Compound & Symmetry & System & Functional & Result \\
\hline
GaMgAg₂F₇ & Imma & - & r2SCAN & theoretical minimum direct energy gap 2.26 eV \\
SnMn₂ZnO₆ & R3 & at 300 K & r2SCAN+U & median mean free path of heat-carrying phonons 47 nm; median group velocity of heat-carrying phonons 3.4 km s⁻¹; thermal-conductivity-weighted median phonon lifetime 11 ps \\
TiFeLaCaO₆ & Pc & - & r2SCAN+U & square root of the a-axis mean-square displacement of O at 298 K 0.079 Å; rms displacement of O along the b axis at 298 K 0.082 Å; √⟨u_c²⟩ of O at 298 K 0.081 Å \\
Li3AsO4 & Pmn21 & electrons & r2SCAN + spin-orbit coupling & peak τ-scaled power factor σS²/τ at 300 K 3.2 ×10¹⁰ W/(m K² s); peak τ-scaled power factor σS²/τ at 600 K 8.7 ×10¹⁰ W/(m K² s); peak τ-scaled power factor σS²/τ at 900 K 16 ×10¹⁰ W/(m K² s) \\
ZnMg₂Sb₂ & P3m1 & - & r2SCAN & phonon band center 135 cm-1; Debye temperature from the mean lattice vibrational frequency 260 K; largest gap in the vibrational density of states (VDOS) 24 cm-1; ZPVE 25.2 meV atom⁻¹; cV(298 K) 0.334 J/g·K \\
AgNi₃CaB & P6/mmm & - & r2SCAN & temperature coefficient of resistivity at 300 K 0.40 % per K; electrical resistivity at 77 K 1.5 μΩ-cm; ρ_wire (8 nm, 300 K, best of three axes) 13 μΩ-cm; current-weighted carrier mean free path ℓ (300 K) 16 nm; Drude momentum relaxation time at 300 K 28 fs; Wiedemann–Franz electronic thermal conductivity at 300 K 63 W m⁻¹ K⁻¹ \\
strontium tungstate & P4/nbm & free holes & HSE06 + spin-orbit coupling & 900 K Seebeck coefficient when doped to 1e+18 carriers per cubic centimeter 874 μV K⁻¹; 900 K Seebeck coefficient when doped to 1e+19 carriers per cubic centimeter 676 μV K⁻¹; 900 K Seebeck coefficient when doped to 1e+20 carriers per cubic centimeter 477 μV K⁻¹; 900 K Seebeck coefficient when doped to 1e+21 carriers per cubic centimeter 277 μV K⁻¹ \\
Nd₄Na₅Si₄O₁₆F & I4̄ & - & r2SCAN & powder SHG coefficient 0.25 pm/V; d_max for E(2ω) ∥ E(ω) 0.34 pm/V; nonlinear optical Miller delta δM 0.031 pm/V \\